Calculated properties

According to vdW-DF2, MgHf4Zn (P4/mmm) has a density of states within about 0.4 eV of the Fermi level of 0.829 states/eV per atom.
According to DFT (r2SCAN), CoAlRuCu (I4/mmm) has a density of states within about 0.4 eV of the Fermi level of 0.609 states/eV per atom, a spin polarisation near the Fermi level of -20.73 %, a highest zone-centre vibration of the computed cell of 332.9 cm⁻¹ and a largest spin moment on one atom of 1.782 μB.
At the DFT (r2SCAN) level, Al2AsIn2N2P (Pmm2, No. 25) shows a density of states within about 0.4 eV of the Fermi level of 0.126 states/eV per atom, a highest zone-centre vibration of the computed cell of 566.9 cm⁻¹ and an energy of mixing from In4N2PAs and Al4N2PAs in the Pmm2 structure of 15.97 meV/atom.
At the DFT (r2SCAN) level, GeMg4Mn4Si3 (I4mm, No. 107) ([110] axis strained uniaxially by +1.5%) (remark: not the ground state; doubtful: the cells may be in different spin or electronic states, so their differences needn't come from the stated change) shows a density of states within about 0.4 eV of the Fermi level of 0.507 states/eV per atom, a spin polarisation near the Fermi level of -0.52 %, a largest spin moment on one atom of 3.269 μB, an energy relative to the unstrained cell of -2.118 meV/atom and a uniaxial stress, positive in tension of -1.193 GPa.
At the DFT (r2SCAN) level, CGe2Pb5 (I-42m) shows a density of states within about 0.4 eV of the Fermi level of 0.238 states/eV per atom and a highest zone-centre vibration of the computed cell of 440.9 cm⁻¹.
According to BLYP, LiPd2Y6Zn3 (I4mm, No. 107) (keeping the Y6Pd2LiAg3 lattice) has a density of states within about 0.4 eV of the Fermi level of 0.780 states/eV per atom.
According to hybrid DFT (HSE06), rock-salt TiN (Fm-3m) has a density of states within about 0.4 eV of the Fermi level of 0.299 states/eV per atom.
At the DFT (LDA) level, Co3MnSe4 (P-43m, No. 215) shows a density of states within about 0.4 eV of the Fermi level of 0.959 states/eV per atom, a spin polarisation near the Fermi level of -3.20 % and a largest spin moment on one atom of 0.464 μB.
At the hybrid DFT (HSE06) level, InGa2 (I41/amd) shows a density of states within about 0.4 eV of the Fermi level of 0.393 states/eV per atom.
According to optB88-vdW, TaNb2Mo2Rh (I4mm) has a density of states within about 0.4 eV of the Fermi level of 0.712 states/eV per atom.
According to HISS, Ca4Zn2Ni3Ru (Cm) has a density of states within about 0.4 eV of the Fermi level of 0.322 states/eV per atom and an energy of mixing from Ca2ZnNi2 and Ca2ZnRu2 in the Immm structure of 51.78 meV/atom.
According to vdW-DF2, B4ScY (Pmmm, No. 47) (periodic 1/1 multilayer) has a density of states within about 0.4 eV of the Fermi level of 0.327 states/eV per atom, a shear modulus (Hill average) of 142.6 GPa, a Young's modulus (Hill average) of 330.8 GPa, a Drude plasma energy (mean over directions) of 4.559 eV, a resistivity times mean free path, ρλ (mean over directions) of 12.85 10⁻¹⁶ Ω m² and a Poisson's ratio (Hill average) of 0.160.
At the DFT (r2SCAN) level, In2La3 (Immm, No. 71) shows a density of states within about 0.4 eV of the Fermi level of 0.881 states/eV per atom.
At the SG4 level, AlIn3Y6Zn2 (I4mm, No. 107) shows a density of states within about 0.4 eV of the Fermi level of 0.598 states/eV per atom and an energy of mixing from Y3ZnAl2 and Y3ZnIn2 in the P4/mmm structure of 5.162 meV/atom.
According to optB88-vdW, Ir2O8TaV (Immm, No. 71) ((001)-plane biaxial strain: +1%, cell clamped out of plane) has a density of states within about 0.4 eV of the Fermi level of 0.405 states/eV per atom, a spin polarisation near the Fermi level of 29.64 % and a largest spin moment on one atom of 1.119 μB.
According to LDA (VWN), ReVZr2 (R-3m, No. 166) has a density of states within about 0.4 eV of the Fermi level of 1.119 states/eV per atom and a largest spin moment on one atom of 1.806 μB.
At the r2SCAN+rVV10 level, ScPdNi4 (F-43m) shows a density of states within about 0.4 eV of the Fermi level of 1.145 states/eV per atom.
According to vdW-DF-cx, Ni5PtCo2 (I4/mmm) has a density of states within about 0.4 eV of the Fermi level of 1.416 states/eV per atom, a spin polarisation near the Fermi level of -68.62 % and a largest spin moment on one atom of 1.717 μB.
According to PBEsol+U, Co2GdSi2 (I4/mmm, No. 139) has a density of states within about 0.4 eV of the Fermi level of 0.612 states/eV per atom and a largest spin moment on one atom of 6.930 μB.
According to DFT (PBEsol), HfZr5Rh4Cu2 (I4mm) (+3% biaxial strain in the (110) plane) has a density of states within about 0.4 eV of the Fermi level of 0.885 states/eV per atom, an energy relative to the unstrained cell of 8.359 meV/atom and a mean in-plane stress, positive in tension of 2.575 GPa.
At the rev-vdW-DF2 level, sudovikovite (PtSe2) shows a density of states within about 0.4 eV of the Fermi level of 0.233 states/eV per atom.
At the DFT (r2SCAN) level, Bi2CaIn4 (C2/m, No. 12) (remark: doubtful: this method may have relaxed the cell to another structure than the given one) shows a density of states within about 0.4 eV of the Fermi level of 0.445 states/eV per atom.
At the DFT (r2SCAN) level, Co2ZrSi2 (Fmmm) shows a density of states within about 0.4 eV of the Fermi level of 0.493 states/eV per atom.
According to AM05, C3HfN3V5 (P3m1, No. 156) has a density of states within about 0.4 eV of the Fermi level of 0.527 states/eV per atom.